Simulation summary

LAK gives PbSnSSe (space group R3m) (-1.6% biaxial strain in the (0001) plane) (remark: doubtful: it relaxed to a cell whose proportions differ from the given one's by over 8%) a calculated E_gap of 0.9 eV.
GFN1-xTB (tight binding) gives orthorhombic SnSi3Ge4 (space group Amm2, orthorhombic) (+2.4% (010) biaxial strain, out-of-plane dimension fixed) (remark: doubtful: so small a gap may close between the k-points) a calculated E_gap of 0.0 eV.
SCAN predicts that rhombohedral Y2PtPdBi2 (space group R3m, rhombohedral) has a calculated E_gap of 0.0 eV.
HSEsol predicts that cubic In4SbAs3 (space group P-43m, cubic) (ε_biax = +1% in the (001) plane) (remark: doubtful: the step to a band edge, which was taken from another method's bands, may not hold here) has a calculated E_gap of 0.0 eV.
HSE06@PBE predicts that monoclinic Ga3AlN4 (space group Cm, monoclinic) (uniaxial strain ε = +3% along [001]) has a calculated E_gap of 3.5 eV. Measurements on Al0.25Ga0.75N (alloy) find an optical gap of 4.2 eV (film, nanostructure, 10 K, approximate absorption edge, waveguide layer in GaN quantum dot heterostructure, photoluminescence excitation).
BLYP predicts that orthorhombic Pb2SnHgTe4 (space group Imm2, orthorhombic) has a calculated E_gap of 0.0 eV.
DFT-PBEsol predicts that rhombohedral In2O3 (+2% (11-20) biaxial strain, out-of-plane dimension fixed) has a calculated E_gap of 0.8 eV. In the lab, unstrained In2O3 (corundum (α), R-3c) shows an optical gap of 3.7 eV.
HSE06@PBE predicts that SnGe3SSe3 (space group Pm) (+3% uniaxial strain along [001], other dimensions held) has a calculated E_gap of 1.0 eV.